First-principles data

When chd adsorbed on Mo(110) precovered with 8.0 Cl per nm² (1.12 nm² cell, chd: 1,3-cyclohexadiene) is calculated with rev-vdW-DF2, the net Bader charge on the adsorbate is 0.02 e, the work function change on adsorption is -0.06 eV and the highest harmonic wavenumber of the adsorbate is 3085 cm-1. When a Zn atom (neighbours O at 1.88, 2.03, 2.03 and 2.15 Å; nearest metal Ga at 2.82 Å; 2.36 Å from the defect) at an O vacancy (charge +2; the missing O was bonded to 1 Ga and 2 Zn; nearest metals Ga at 2.2 Å, Zn at 2.4 Å, Zn at 2.6 Å, Ga at 3.2 Å and Ga at 3.5 Å) in a-InGaZnO (In:Ga:Zn = 1:4:1) is calculated with LAK on r2SCAN geometries (remark: such values missed their lab check; a learned potential made the glass; includes a lasting rearrangement of the glass), the quadrupole coupling C_Q of ⁶⁷Zn is 51.4 MHz and the field-gradient asymmetry η is 0.38.